Calculated properties

C4H6N4O3S2 in P-1 / r2SCAN+D3(BJ)-ATM / electron band mass 3.05 m_e
Au9InSn2 in P-6m2, (0001) biaxial strain, ε = +3% / DFT-LDA / calculated band gap 0.00 eV
Rb3Cl2Br in P-3m1 / PET-OMAD-S+D3(BJ) (machine-learned potential) / bulk modulus B 18 GPa
Cu2ScAlSe4 in I-42m / SevenNet-0 (machine-learned potential) (remark: without LO-TO splitting) / top zone-centre optical mode 332 cm⁻¹
Cs2PdTe2 in Immm / vdW-DF / reciprocal of the direction-averaged inverse hole effective mass 0.681 m_e
K2CdSnCl6 in R3 / evGW0@r2SCAN / calculated band gap 4.30 eV
Pb4CdSe2Te3 in I4mm / HSE06 hybrid DFT / calculated band gap 0.58 eV
SrMgYTaO6 in F-43m / SCAN+rVV10 / formation energy -3.32 eV atom⁻¹
LaRuSbO6 in P312 / r2SCAN meta-GGA / magnetic moment per atom 0.22 μB/atom
Mg2Pd5Ag3Au2 in Cm, pressure: 7.5 GPa / TM / atomic volume 15.1 Å³ per atom
NiAg2Mn2O6 in R3, pressure: 6 GPa / r2SCAN+rVV10 / magnetic moment per atom 0.18 μB/atom
C6H6IP in P21/m / HSE06+D3 / unit-cell parameter a 7.167 Å / b 7.042 Å / cell parameter along the c axis 7.833 Å / density 1.987 g/cm³ / avg. NN distance r_NN 1.247 Å / lattice angle β of the conventional cell 93.99 deg
SrCu2S2 in I4/mmm / WC / electron band mass 0.27 m_e
V3Co2 in C2/c, using the Mn3Co2 cell parameters / HSE06 hybrid DFT / electronic density of states near the Fermi level (within about 0.2 eV) 0.620 states/eV per atom
Y2C3N6 in C2/m, (001) biaxial strain, ε = -2.4% / DFT (PBEsol) / electron band mass 0.79 m_e
InPd6Te in P4/mmm, -1% [110] uniaxial strain / r2SCAN+SOC / electronic density of states near the Fermi level (within about 0.2 eV) 0.467 states/eV per atom / ΔE vs. the undeformed cell 0.698 meV per atom / uniaxial stress (+ tensile, − compressive) -1.417 GPa